When monoclinic La15YCu16O48 (Cm) is calculated with r2SCAN+U, the calculated band gap Eg is 0.64 eV.